First-principles data

Crystal  Space group  Method  Result
C₆H₄N₂O₁₀Zn  C2/c  r2SCAN+rVV10  N quadrupolar coupling constant C_Q (absolute value) 0.955 MHz; highest ν_NQR(N) 0.869 MHz
TiVSe₂I₂  Imm2  r2SCAN+rVV10  V quadrupolar coupling constant C_Q (absolute value) 3.78 MHz; highest ν_NQR(V) 0.732 MHz
SrCoO₃  Pna2₁  r2SCAN+U  Co quadrupolar coupling constant C_Q (absolute value) 151 MHz; highest ν_NQR(Co) 31.9 MHz
RbMnSn2Br8  P-1  r2SCAN+U+rVV10  Mn quadrupolar coupling constant C_Q (absolute value) 27.0 MHz; highest ν_NQR(Mn) 7.93 MHz; zz component of the Sn electric-field-gradient tensor in its principal axis system -5.39 ×10²¹ V/m²; EFG asymmetry (Sn) 0.53
RbCrUO₆(OH)·H₂O  P2₁/c  r²SCAN  Cr quadrupolar coupling constant C_Q (absolute value) 5.00 MHz; highest ν_NQR(Cr) 2.81 MHz; zz component of the U electric-field-gradient tensor in its principal axis system 99.3 ×10²¹ V/m²; EFG asymmetry (U) 0.13
RbV₃F₉  P6/mmm  r2SCAN+U  V quadrupolar coupling constant C_Q (absolute value) 6.38 MHz; highest ν_NQR(V) 1.35 MHz
HfNbGaC  P3̄m1  r²SCAN  Nb quadrupolar coupling constant C_Q (absolute value) 3.23 MHz; highest ν_NQR(Nb) 0.539 MHz; zz component of the Ga electric-field-gradient tensor in its principal axis system -15.2 ×10²¹ V/m²; EFG asymmetry (Ga) 0.00; Ga quadrupolar coupling constant C_Q (absolute value) 63.0 MHz; highest ν_NQR(Ga) 31.5 MHz
La2Pd2Au  Cmmm  r²SCAN  Pd quadrupolar coupling constant C_Q (absolute value) 241 MHz; highest ν_NQR(Pd) 64.3 MHz
Pb₂Pd(SeO₃)₂Cl₂  P2₁/c  r²SCAN  Cl quadrupolar coupling constant C_Q (absolute value) 29.0 MHz; highest ν_NQR(Cl) 14.5 MHz
C12H14Cl2N2Pd  P-1  r2SCAN+rVV10  Cl quadrupolar coupling constant C_Q (absolute value) 36.9 MHz; highest ν_NQR(Cl) 18.5 MHz
Sc₂CoNi₃Si₄  P4̄m2  r²SCAN  Co quadrupolar coupling constant C_Q (absolute value) 10.8 MHz; highest ν_NQR(Co) 2.32 MHz
BaSr2MnCl8  P2/m  r2SCAN+U+rVV10  Sr quadrupolar coupling constant C_Q (absolute value) 23.6 MHz; highest ν_NQR(Sr) 3.93 MHz; zz component of the Mn electric-field-gradient tensor in its principal axis system 1.23 ×10²¹ V/m²; EFG asymmetry (Mn) 0.06; Mn quadrupolar coupling constant C_Q (absolute value) 9.84 MHz; highest ν_NQR(Mn) 2.95 MHz
BaCr₆S₈  R3̄  r²SCAN  Cr quadrupolar coupling constant C_Q (absolute value) 6.84 MHz; highest ν_NQR(Cr) 3.74 MHz
NaCaMgCrSi₄O₁₂  C2  r2SCAN+U  Ca quadrupolar coupling constant C_Q (absolute value) 4.65 MHz; highest ν_NQR(Ca) 0.968 MHz; zz component of the Mg electric-field-gradient tensor in its principal axis system 0.63 ×10²¹ V/m²; EFG asymmetry (Mg) 0.20; Mg quadrupolar coupling constant C_Q (absolute value) 3.04 MHz; highest ν_NQR(Mg) 0.905 MHz
RbCoRhSe₃  P2₁/m  r²SCAN  Co quadrupolar coupling constant C_Q (absolute value) 42.0 MHz; highest ν_NQR(Co) 8.52 MHz; zz component of the Rh electric-field-gradient tensor in its principal axis system 1.31 ×10²¹ V/m²; EFG asymmetry (Rh) 0.47
Sr₆CoRu₂O₁₂  C2/m  r2SCAN+U  Ru quadrupolar coupling constant C_Q (absolute value) 15.9 MHz; highest ν_NQR(Ru) 4.65 MHz